Computed values

one manganese atom on an unsupported hexagonal BN monolayer with a 21.8° tilt boundary of five- and seven-membered rings, with B-B bonds by RPBE on r2SCAN+rVV10 geometries (remark: the same calculation in r2SCAN+rVV10 missed its lab check) -> adsorption energy at the most stable site, relative to the isolated atom (positive = bound) 0.02 eV, saddle-point energy for permeation relative to the free atom 1.93 eV, lowest-energy-site energy with respect to an adatom on the pristine monolayer -0.09 eV, transition-state energy for passing through the sheet, relative to an adatom on the pristine sheet 1.86 eV
bare Ru(0001), ordered monolayer of the thiol C11H25NS (R-SH → RS* + ½ H2, R = 11-aminoundecyl), 4.54 molecules per nm², 2 per cell by r2SCAN+rVV10 on rev-vdW-DF2 geometries (remark: not checked against measurements) -> reaction energy per molecule relative to the uncoated surface and gas-phase molecules (negative = favorable) -3.30 eV, work function of the bare surface 5.16 eV
HfO2 (polar orthorhombic, No. 29) doped with Nb on 3.12% of cation sites and N on 1.56% of anion sites, stress-free, one quasi-random Hf31NbO63N cell, uniform polarization reversal through the tetragonal structure by r2SCAN+rVV10 -> volume per cation site (TS) 33.22 Å^3, theoretical energy band gap (at the transition state) 3.88 eV
gaseous GaHI, name: hydridoiodogallium by ωB97X-D3(BJ) -> q_Hirshfeld(Ga) 0.28 e, q_Hirshfeld(H) -0.10 e, q_Hirshfeld(I) -0.17 e, integrated spin density on the Ga atom (Hirshfeld partitioning) 0.69, integrated spin density on the H atom (Hirshfeld partitioning) 0.15, integrated spin density on the I atom (Hirshfeld partitioning) 0.16
the (31-41) twin boundary in AlB2-type TiB2 by r²SCAN (remark: not checked against measurements) -> work of separation per unit area 4.80 J/m²
Si•(O₂Si) dangling bond near the Si(001)/SiO2 boundary in interface model 2, 0.9 Å into the amorphous SiO2 from interface 1, total charge 0, reaction: Si• + NH3 → Si-NH2 + H by LC-ωPBE (remark: one path at one site in one model; the bonds that change differ from those named; the released atom ends up bonded, not free; not checked against measurements) -> energy at the top of the minimum-energy path relative to the unreacted neutral dangling bond and isolated NH3 0.82 eV
gas-phase dissociation Si(tBu)F3⁻ → SiF3⁻ + tBu by ωB97M-V//ωB97X-D3(BJ) (remark: not checked against measurements; the ion is at best metastable; a dipole-bound anion wouldn't show in this basis) -> reaction energy for dissociation at 0 K 0.58 eV
clean Si(111)-2×2 with adatoms, band of the umbrella of BH3 bonded to Si (one mode per cell) at the reacting site after the step B2H6(g) → BH3* + BH3(g) (at an adatom and the nearest rest atom (bare Si and bare Si)), 1.5 nm² cell by rev-vdW-DF2 (remark: the product may have lower forms) -> harmonic vibrational frequency 935 cm^-1
gas-phase ion-pair formation e⁻ + GaMe(NiPr2) → Ga(NiPr2)⁺ + CH3⁻ + e⁻ by r2SCAN-D4//ωB97X-D3(BJ) (remark: not checked against measurements) -> 0 K thermochemical threshold energy 8.15 eV
2H-molybdenum disulfide, complex of P substituting for S and N substituting for S, 2H polytype, at the measured lattice, charge 0, atom: Mo with 1 N at 2.00 Å, 4 S at 2.37 to 2.39 Å and 1 P at 2.42 Å, 2.0 Å from the defect by r2SCAN ΔSCF (remark: such values missed their lab check, which had only other elements) -> Mo 3d core-level shift relative to the perfect crystal -0.13 eV, Mo 3d BE shift due to initial-state effects, relative to the perfect lattice -0.11 eV, final-state contribution to the Mo 3d core-level shift relative to the perfect crystal -0.02 eV
surface reaction Si2H6_ads + Br_ads → SiH3SiH2_ads + HBr_ads on Si-terminated NbSi2(10-12) by RPBE//rev-vdW-DF2 (remark: not checked against measurements) -> energy of reaction with all species adsorbed separately 0.71 eV
Pca2₁ Hf0.5Zr0.5O2 with an uncompensated oxygen-vacancy concentration of 1.56% of the O sublattice, stress-free, one quasi-random Hf16Zr16O63 cell by r2SCAN+rVV10 -> mean Z* of Hf 5.29 e, mean Z* of Zr 5.21 e, mean Z* of O -2.67 e
P63mc ZnO containing 1.2×10²¹ cm⁻³ of Mo_Zn substitutional defects (2.78% of Zn sites), periodic array of neutral dopants, at the undoped r2SCAN lattice, site symmetry 3m, no spin-orbit coupling by TASK on r2SCAN geometries (remark: not checked against measurements; dopant states pin the Fermi level, so the carrier count is an estimate) -> spectral weight kept by the unfolded band (conduction band, at the level that 2 electrons per dopant would reach) 79 %, share of the band on Mo (conduction band, at the level that 2 electrons per dopant would reach) 10 %, share of the band on the replaced atom before doping (conduction band, at the level that 2 electrons per dopant would reach) 1.2 %
scission of surface-bound CHC(O)CHC into surface-bound CCHCO and CH on Mo(110) by RPBE//rev-vdW-DF2 -> activation barrier relative to the adsorbed reactant 0.55 eV
gaseous InMe3(OMe2), name: (dimethyl ether)trimethylindium by ωB97M-V without VV10//ωB97X-D3(BJ) (remark: not checked against measurements) -> mean static electronic polarisability 16.3 Å^3
CF2/Cl/Si0.5Ge0.5(100)-(2×1) with 1 ML Cl, i.e. one Cl per surface dimer atom, coverage 0.82 per nm², reacted: its C on 1 Ge and 1 Si, inserted into a surface bond, and in the surface 1 Ge-Si bond opened by ωB97M-V//r2SCAN+rVV10 (remark: not checked against measurements; one random arrangement of the alloy; other products may be lower) -> adsorption energy of the reacted state relative to the gas-phase molecule (negative if exothermic) -2.03 eV
A15 Mo3Ge, r2SCAN structure by r²SCAN -> resistivity–mean free path product, constant-λ approximation 9.42 ×10⁻¹⁶ Ω m²
SiMe3(OMe) adsorbed on TiN(111), with a full layer of O in the places of the next N, and H on one O in three, coverage 1.08 per nm², intact by r2SCAN+rVV10 (remark: an idealized termination) -> Bader charge on the adsorbate (net, positive for electron loss) 0.04 e, Δφ upon adsorption -0.42 eV
InGaZnO4 (amorphous, low density, 5.53 g/cm³), O atom (bonded to 1 In and 2 Ga; 3.62 Å from the defect) at interstitial H (charge +1; as a hydroxyl; nearest metals Zn at 2.3 Å, Ga at 2.4 Å, Zn at 2.8 Å, Zn at 2.9 Å and Zn at 3.1 Å) by r²SCAN (remark: such values missed their lab check; a learned potential made the glass) -> C_Q (e²qQ/h) of ¹⁷O 4.76 MHz, electric field gradient asymmetry parameter 0.54
oxygen vacancy near the a-Al2O3/a-InGaZn4O7 interface, 6.7 Å into the amorphous InGaZn4O7 from interface 2, total charge 0, reaction: the O vacancy + H2 → 2 H on its cations by HSE06 (remark: one path at one site in one model; the products have a lower arrangement; not checked against measurements) -> ΔEFS vs. neutral site + H2(g) 0.61 eV
F adatom on Ir(111) by RPBE//rev-vdW-DF2 (remark: the same calculation in rev-vdW-DF2 missed its lab check) -> adsorption energy ΔE_ads (exothermic negative) -3.18 eV, ΔEf [HF(g)/H2(g) reference] 0.50 eV
dissociation of adsorbed CH3F into CH3* and F* on Al-terminated Al3Ti(110) by optB88-vdW//rev-vdW-DF2 (remark: the same calculation in rev-vdW-DF2 missed its lab check) -> activation barrier relative to the adsorbed reactant 0.48 eV, apparent activation barrier, referenced to the gas-phase reactant 0.21 eV
CH3NCHCH adsorbed on Co/Si-terminated CoSi(100) by rev-vdW-DF2 (remark: this method missed its lab check) -> ΔEf (vs. CH4(g), NH3(g), H2(g)) 2.77 eV
gas-phase reaction Mo2Cl8 → 2 MoCl4 by optB88-vdW//PBE0-D3(BJ) (remark: not checked against measurements; a ground state's spin is unsure) -> enthalpy change of dissociation at 298 K 41.4 kJ/mol
amorphous SiO2 with 4.1 OH per nm², bis(ethylcyclopentadienyl)ruthenium adsorbed on a full inhibitor layer of dichlorodimethylsilane (bound by SiMe2Cl2 + H* → SiC2H6Cl* + HCl; 2.8 per nm²), 1.45 nm² cell, gas at 10 Pa by transition-state theory on rev-vdW-DF2//r2SCAN+rVV10 (remark: not checked against measurements; one patch of a glass that a learned potential made; the slab has a lower form; with estimated vibrations) -> base-10 logarithm of the equilibrium fractional coverage of the intact adsorbate at 250 °C, without reactions -9.8
aluminum replacing hafnium paired with a vacancy of oxygen at the 180-degree domain wall on (010) in polar orthorhombic (Pca21) Hf0.5Zr0.5O2, with the tetragonal pattern kept and the polar layers in register, cations ordered in planes that alternate along c, charge +1, defect at (0, 0, 0) and (0.25, -0.25, -0.25) of the non-polar parent's cell, 3-fold O site, one defect per 53 Å² of wall by r2SCAN+rVV10 (remark: not checked against measurements; the wall slides freely from some places; the wall is held partway through a step, so it depends on the defects' spacing; uncorrected for its images' field, which can attract the wall) -> defect binding energy at the domain wall, where positive values favour binding 0.279 eV
a-InGaZnO (In:Ga:Zn = 1:1:2), In atom (neighbours O at 2.07, 2.10, 2.13, 2.15 and 2.38 Å; nearest metal Ga at 3.10 Å), defect-free, quenched sample 3 by r²SCAN (remark: not checked against measurements; a learned potential made the glass) -> initial-state In 1s core-level shift (CLS) from the mean In binding energy in the defect-free film 0.12 eV
gaseous Mg(vinyl)Cl, name: chloro(vinyl)magnesium by ωB97X-D3(BJ) -> zero-point energy 1.159 eV, lowest harmonic frequency 69 cm^-1, largest harmonic wavenumber 3170 cm^-1
AlN in the flat-layer P6_3/mmc-type hexagonal structure (planarity imposed), 16.7% of cation sites occupied by B, clamped to the wurtzite phase's (0001) plane at +3% biaxial strain, one quasi-random Al40B8N48 cell by r2SCAN+rVV10 -> effective coordination number of Al 3.8, mean bond length of aluminum atoms 1.879 Å, effective coordination number of B 2.8, mean bond length of boron atoms 1.509 Å, effective coordination number of N 2.9, mean bond length of nitrogen atoms 1.741 Å
amorphous In-Zn oxide (In:Zn = 1:5), O atom (bonded to 2 In and 2 Zn; 3.95 Å from the defect) at interstitial H (charge -1; as a hydroxyl; nearest metals In at 2.3 Å, Zn at 2.4 Å, Zn at 2.5 Å, Zn at 2.5 Å and Zn at 2.6 Å) by HSE06 on r2SCAN geometries (remark: such values missed their lab check; a learned potential made the glass; metals trap two of the electrons, and in HSE06 such forms are almost never as stable as charge +1) -> C_Q (e²qQ/h) of ¹⁷O -2.50 MHz
amorphous Si3N4 with 4.3 NH2 and 4.3 NH per nm², reaction WF6 → WF5* + F* (opening one of the surface's Si-N bonds), 1.16 nm² cell by r2SCAN+rVV10 (remark: this method missed its lab check on barriers; a higher saddle may lie on the way; an unconfirmed saddle; its edge-sharing tetrahedra may be unusually reactive; one patch of a glass that a learned potential made; the adsorbed molecule has a nearly broken bond; the slab has a lower form) -> barrier height measured from the adsorbed state 0.83 eV
monoclinic hafnium oxide, Rh substituting for Hf, net spin 1 μB at charge -4 and 0 μB at charge -5 by HSE06 (remark: one charge is never the lowest (negative U); such barriers missed their lab check, and real ones can be far lower) -> classical barrier to electron trapping by the defect in charge state -4, from configuration-coordinate curves 0.09 eV, Eb (Marcus), electron capture, q = -4 0.06 eV